Simulation summary

a freestanding (001)-oriented monoclinic ZrO$_2$ (P21/c) thin film with a thickness of 6 cation layers (2 × 1 lateral supercell, no passivation, Mg_Zr ×1 and V_O ×1 per 54 Å² cell, dopants in the mid-slab layers) was studied in PBEsol on r2SCAN+rVV10 geometries (remark: not checked against measurements; the doped film is only metastable), where its solution energy (taking up rock-salt MgO and giving off monoclinic ZrO2) equals 1.357 eV per Mg and its magnitude of the change on doping in the vacuum-level step equals 0.23 eV.